First-principles data

According to HLE17, SnHg2Zn2Te5 (space group R3m, no. 160) has a hole mass (harmonic mean over directions) of 0.282 m_e.
According to BEEF-vdW, ordered Mg0.75Hg0.25O (space group P-6m2, no. 187) has a volume of 13.6 Å³ per atom.
According to r2SCAN, CdZn2STe2 (space group Imm2) has a volume of 27.4 Å³ per atom.
According to r²SCAN+rVV10, ScNiAl2 (space group Cmcm, no. 63) has a density of states within about 0.2 eV of the Fermi level of 0.383 states/eV per atom.
According to r2SCAN, HfPd3 (space group Pm-3m, no. 221) has a lattice constant a of 3.981 Å, a density of 13.10 g/cm³, a mean distance to the nearest neighbour of 2.815 Å and a mean distance from Pd to its 12 nearest neighbours of 2.815 Å.
At the BEEF-vdW level, Ta6O (space group C2/m, no. 12) (15 GPa) shows a volume of 15.6 Å³ per atom.
According to PBEsol, SnSi5 (space group I-4m2, no. 119) has a shear modulus (Hill average) of 50.49 GPa, a Young's modulus (Hill average) of 125.5 GPa, an elastic constant C11 of 155.7 GPa, an elastic constant C12 of 33.40 GPa and an elastic constant C13 of 55.38 GPa.
At the PBEsol level, SrB2C2 (space group I4/mcm, no. 140) shows an elastic constant C33 of 153.2 GPa, an elastic constant C44 of 61.37 GPa, a Poisson's ratio (Hill average) of 0.210, a longitudinal speed of sound in a polycrystal of 8.309 km/s, a transverse speed of sound in a polycrystal of 5.034 km/s and an elastic Debye temperature of 731.6 K.
According to Stillinger-Weber (force field), CdZnTe2 (space group Pmc21) (+4.5% shear strain between [100] and [001]) has an energy relative to the unstrained cell of 3.551 meV/atom and a shear stress of 0.828 GPa.
At the PBEsol level, Ca2ScC3 (space group Immm, no. 71) shows a formation energy of 0.20 eV per atom.
According to HSE12s, TiRh3 (space group R-3m, no. 166) has a density of states within about 0.4 eV of the Fermi level of 0.586 states/eV per atom.
At the LDA level, Zn5SnSi (space group P4/mmm, no. 123) shows a volume of 16.6 Å³ per atom.